DFT (r2SCAN) predicts that a Ni3CoFe2(10-10) slab (P-3m1) (film 8.5 angstroms in thickness) has a work function of 4.54 eV.

r2SCAN+D3(BJ) predicts that an Al3RhRu2(110) slab (P4/mmm) (film 4.2 angstroms in thickness) has a work function of 4.77 eV.

BEEF-vdW predicts that a (100) film of Cr5Mn (about 13 Å thick ({100} on the underlying cubic axes)) (remark: doubtful) has a work function of 4.01 eV.

hybrid DFT (HSE06) gives the (110) surface of TaWSi4 (P4/mmm) (11.4 Å film) a work function of 4.17 eV.

hybrid DFT (HSE06) gives a CoZr4(010) slab (Ibam) (film 12.6 angstroms in thickness) a work function of 3.48 eV.

vdW-DF gives a 2D sheet of CoTeBr (Pmmn) (2 monolayers) a work function of 5.71 eV.

DFT-PBEsol gives the (10-10) surface of BaCu2Al (P63/mmc) (11.1 Å film) a work function of 2.94 eV.

DFT (r2SCAN) gives a GaGe2Sb(110) slab (I-42d) (film 10.4 angstroms in thickness) a work function of 4.50 eV.

vdW-DF3-opt1 gives an ordered YTe0.5Se0.5(110) slab (P4mm) (film 5.8 angstroms in thickness) a work function of 3.42 eV.

rVV10 gives a 2D sheet of SnWNbS6 (Cm) (2 monolayers) a work function of 5.94 eV.

WC gives the (110) surface of Nb2Rh2InSb (I-42d) (8.7 Å film) a work function of 4.08 eV.

DFT (LDA) gives a (110)-cut slab of AuPtCaSr (thickness ≈ 8 Å, Cu substituted for the outermost Au) (remark: doubtful: the k-mesh, or the interpolation on it, may be too coarse) a work function of 2.52 eV.

hybrid DFT (HSE06) gives a MoW2Ta3(100) slab (P2/m) (film 5.6 angstroms in thickness) a work function of 3.88 eV.

MGGAC gives a Mo2V(001) slab (C2/m) (film 17.4 angstroms in thickness) a work function of 4.71 eV.

r2SCAN+D3(BJ)-ATM gives a ZnRuZr2(110) slab (P4/mmm) (film 9.2 angstroms in thickness) a work function of 4.09 eV.

HISS predicts that an ordered CoNiGe0.5Si1.5(110) slab (Fmm2) (film 11.0 angstroms in thickness) (remark: doubtful) has a work function of 4.71 eV.

DFT-PBEsol gives the (100) surface of LuMn2Ge2 (I4/mmm) (5.8 Å film) a work function of 4.25 eV.

DFT-PBEsol gives a (110)-cut slab of Al2NiPt (thickness ≈ 8 Å, Ga substituted for the outermost Al) a work function of 4.81 eV.

DFT (r2SCAN) predicts that a Fe4ScAs2(100) slab (P42/mnm) (film 3.5 angstroms in thickness) (remark: doubtful) has a work function of 4.45 eV.

hybrid DFT (HSE06) gives a Pt3CoFe2(110) slab (P2/m) (film 9.2 angstroms in thickness) a work function of 4.56 eV.

hybrid DFT (HSE06) gives a (100)-cut slab of AlPt2MgCa (≈10-Å-thick layer) a work function of 3.68 eV.

vdW-DF-cx gives a CoBa2N2(010) slab (C2/m) (film 11.2 angstroms in thickness) a work function of 0.93 eV.

DFT-PBEsol predicts that a GeTe2(001) slab (C2/c) (film 20.1 angstroms in thickness) has a work function of 5.06 eV.

DFT (r2SCAN) gives a PtLi2O3(010) slab (C2/m) (film 13.5 angstroms in thickness) a work function of 5.29 eV.